Simulation summary

Task: estimate the DFT-HSE06 result for H_i in a-Sn-Zn-O (Sn:Zn = 1:1) (remark: a learned potential made the glass; not checked against measurements; the RPA puts such levels lower in energy; some of its traps are shallow in r2SCAN, and may ionise in a larger cell).
Answer: standard deviation of the (+1/-1) charge transition level over sites 0.26 eV and std. dev. of ε(+1/-1) across sites, each charge state taken after any hop to lower energy 0.25 eV

Q: What does r2SCAN + one-dimensional multiphonon theory with HSE06 coupling give for the lithium–zinc complex (Li_Ga–Zn_Ga) in wurtzite gallium(III) nitride (P63mc, #186) (net spin 1 μB at charge -2 and 0 μB at charge -3) (remark: the pair isn't bound at some charges; other routes probably dominate; depends on where the coupling is taken; such values missed their lab check badly, and real capture can be far faster)?
A: The direct multiphonon electron capture cross-section at 300 K, charge state -2 is 4.3e-20 cm².